trigonal Hf3 Se5 Te1 (P3m1) by rVV10 => density of electronic states g(E) within roughly 0.2 eV on either side of the Fermi level 0.186 states/eV per atom, G_VRH 21.68 GPa, Young's modulus (Voigt–Reuss–Hill average) 53.65 GPa, C11 99.81 GPa, C12 20.43 GPa, C13 12.25 GPa